Simulation summary

[r2SCAN+rVV10] LaYPd2 (P4/mmm): electronic density of states near the Fermi level (within about 0.4 eV) = 0.734 states/eV per atom
[DFT (LDA)] Rb2TiF5 (P4/mmm), Cl substituting for F (2-fold site), 1 in 20: electronic density of states near the Fermi level (within about 0.4 eV) = 0.357 states/eV per atom, spin polarization around the Fermi energy = 94.75 %, net spin magnetic moment per cell = 4 μB, maximum site-projected spin moment = 0.896 μB
[DFT (LDA)] V5Se2S2 (C2/m), neutral V-on-Se antisite, 27-atom cell: electronic density of states near the Fermi level (within about 0.4 eV) = 0.747 states/eV per atom
[HISS] MoP2 (Cmc21), rhodium dopant on a molybdenum site, 1 out of 12: electronic density of states near the Fermi level (within about 0.4 eV) = 0.077 states/eV per atom